crystal	system	functional	remark	result
polar Pca2₁ ZrO2 with cation-site Sc and anion-site H fractions of 3.12% and 1.56% respectively	at zero stress, single quasirandom Zr31ScO63H supercell without domain walls, tensor axes: 1 long axis, 3 along P (P = 0 in fluorite)	DFT-PBEsol	not checked against measurements	d33 -2.3 pm/V; d31 -2.2 pm/V; d32 -3.1 pm/V; d15 -3.0 pm/V; d24 9.2 pm/V; piezoelectric strain coefficient d33,f of a laterally clamped film, along c -4.06 pm/V
silicon-doped wurtzite Zn0.67Mg0.33O (2.08% of the cation sites) with 2.08% compensating cation vacancies	unstressed single-domain crystal, disorder represented by a single Zn30Mg16SiO48 quasirandom cell	DFT-r2SCAN	the same calculation in r2SCAN+rVV10 missed its lab check	d33 15.3 pm/V; d31 -7.1 pm/V; d15 -10.7 pm/V; piezoelectric strain coefficient d33,f of a laterally clamped film, along c 7.83 pm/V
ZrO2 (polar orthorhombic, No. 29) doped with Ge and Ti on 6.25% and 6.25% of the cation sites respectively	at zero stress, single quasirandom Zr28Ge2Ti2O64 supercell without domain walls, tensor axes: 1 long axis, 3 along P (P = 0 in fluorite)	DFT (LDA)	not checked against measurements; uncertain, as one strain is very soft	d33 -4.3 pm/V; d31 -5.5 pm/V; d32 -4.2 pm/V; d15 -5.3 pm/V; d24 14.7 pm/V
ZrO2 (polar orthorhombic, No. 29) doped with La and V on 3.12% and 3.12% of the cation sites respectively	at zero stress, single quasirandom Zr30LaVO64 supercell without domain walls, tensor axes: 1 long axis, 3 along P (P = 0 in fluorite)	DFT-r2SCAN	not checked against measurements	d33 -2.2 pm/V; d31 -7.3 pm/V; d32 -2.4 pm/V; d15 -7.6 pm/V; d24 10.3 pm/V; piezoelectric strain coefficient d33,f of a laterally clamped film, along c -4.75 pm/V
polar Pca2₁ ZrO2 with cation-site Al and anion-site H fractions of 6.25% and 3.12% respectively	at zero stress, single quasirandom Zr30Al2O62H2 supercell without domain walls, tensor axes: 1 long axis, 3 along P (P = 0 in fluorite)	DFT (LDA)	not checked against measurements	d33 -4.9 pm/V; d31 -1.0 pm/V; d32 -3.2 pm/V; d15 -2.7 pm/V; d24 9.5 pm/V; piezoelectric strain coefficient d33,f of a laterally clamped film, along c -6.37 pm/V